Computed values

Compound  Space group  System  Theory  Remark  Result
Hf2 O8 Ti1 V1  Pm  neutral oxygen vacancy (site 6 of 8), 24-atom simulation cell  PBE  -  total spin moment per cell 2 μ_B; largest atomic spin magnetic moment 1.069 μ_B
γ-LiAlO2  -  neutral aluminum self-interstitial, 32-atom simulation cell  PBEsol  -  total spin moment per cell 1 μ_B; largest atomic spin magnetic moment 0.038 μ_B
orthorhombic MgGeN2  -  substitutional carbon on the nitrogen site (site 1 of 2), 1 in every 16 substituted  r2SCAN+rVV10  -  total spin moment per cell 1 μ_B; largest atomic spin magnetic moment 0.367 μ_B
O4 Si1 Ti1  C2  substitutional bismuth on the titanium site, 1 in every 6 substituted  PBEsol  -  total spin moment per cell 1 μ_B; largest atomic spin magnetic moment 0.232 μ_B
wurtzite AlN  -  neutral nitrogen vacancy, 36-atom simulation cell  HSEsol  doubtful  total spin moment per cell 0.250 μ_B; largest atomic spin magnetic moment 0.006 μ_B
Ge1 Sb2 Se4  -  neutral antisite germanium on the antimony sublattice (site 2 of 2) in a sheet, 28-atom simulation cell  vdW-DF2  doubtful  total spin moment per cell 0.027 μ_B; largest atomic spin magnetic moment 0.004 μ_B
Mo3 S8 W1  Pmm2  neutral molybdenum self-interstitial, 24-atom simulation cell  PBE+D3(BJ)  doubtful  total spin moment per cell 0.190 μ_B; largest atomic spin magnetic moment 0.051 μ_B
Al4 As3 In4 Sb5  Cm  neutral arsenic vacancy (site 2 of 3), 48-atom simulation cell  PBEsol  doubtful  total spin moment per cell 0.207 μ_B; largest atomic spin magnetic moment 0.016 μ_B
cubic BAs  F-43m  neutral arsenic self-interstitial, 32-atom simulation cell  PBE+D3(BJ)  -  total spin moment per cell 0.957 μ_B; largest atomic spin magnetic moment 0.602 μ_B
O6 V2 Zn1  C2  neutral zinc vacancy, 36-atom simulation cell  PBE  -  total spin moment per cell 2 μ_B; largest atomic spin magnetic moment 0.155 μ_B
Bi2InSbS2Te4  -  neutral Bi-on-Te antisite (site 4 of 4) in a sheet, 20-atom cell  LAK  -  total spin moment per cell 1 μ_B; largest atomic spin magnetic moment 0.280 μ_B
cubic perovskite CsCdF3  -  substitutional barium on the cesium site, 1 in every 8 substituted  PBE+D3(BJ)  doubtful  total spin moment per cell 0.007 μ_B; largest atomic spin magnetic moment 0.000 μ_B
Al1 Ga3 N4  P3m1  neutral nitrogen vacancy (site 2 of 4), biaxial ε∥ = +3% on (0001), 32 atoms/cell  HSE06  doubtful  total spin moment per cell 0.500 μ_B; largest atomic spin magnetic moment 0.027 μ_B
In2 N5 Sc2 Y1  C2/m  neutral nitrogen vacancy (next to 3 In, 1 Sc and 2 Y), 30-atom simulation cell  r2SCAN  doubtful  total spin moment per cell 0.997 μ_B
Ca1 S3 Zr1  Pnma  substitutional phosphorus on the sulfur site (next to 2 Zr), 1 in every 24 substituted  r2SCAN  -  total spin moment per cell 1 μ_B; largest atomic spin magnetic moment 0.358 μ_B
Ga3 In1 S4  P3m1  substitutional cadmium on the indium site, 1 in every 4 substituted  optB88-vdW  doubtful  total spin moment per cell 0.000 μ_B; largest atomic spin magnetic moment 0.000 μ_B
MnO  R-3m  N substituting for O, 1 in 14  LAK  doubtful  total spin moment per cell 0.030 μ_B; largest atomic spin magnetic moment 4.462 μ_B
Li1 P1 Se2  Cc  substitutional iodine on the selenium site (2-fold site), +2.4% biaxial strain in the (100) plane (indexed on the ordered cell), 1 in 16  LDA  doubtful  total spin moment per cell 0.001 μ_B; largest atomic spin magnetic moment 0.000 μ_B
Ge5 N8 Si1  R-3m  substitutional bismuth on the germanium site (4-fold site), 1 in every 10 substituted  r2SCAN  doubtful  total spin moment per cell 0.438 μ_B; largest atomic spin magnetic moment 0.078 μ_B
Mg1 O4 Zn3  P3m1  substitutional silver on the zinc site (site 4 of 6), x_Ag = 16.7%  LDA  -  total spin moment per cell 0.994 μ_B; largest atomic spin magnetic moment 0.380 μ_B
perovskite KZnF3  Pm-3m  neutral K vacancy, 35-atom cell  r2SCAN  doubtful  total spin moment per cell 1 μ_B
S2 Se4 Zr3  P-3m1  neutral zirconium vacancy (next to 6 Se), 36-atom simulation cell  r2SCAN+D3(BJ)  doubtful: the moment doesn't fit the electron count, so bands are partly filled on this k-mesh  total spin moment per cell 0.714 μ_B; largest atomic spin magnetic moment 0.105 μ_B
C8 Si7 Sn1  R3m  substitutional nitrogen on the carbon site (site 7 of 8), x_N = 4.17%  PBEsol  doubtful  total spin moment per cell 0.369 μ_B; largest atomic spin magnetic moment 0.034 μ_B
Na3BN2  P21/c  neutral Na vacancy (4-fold site), 24-atom cell  r2SCAN  -  total spin moment per cell 1 μ_B; largest atomic spin magnetic moment 0.151 μ_B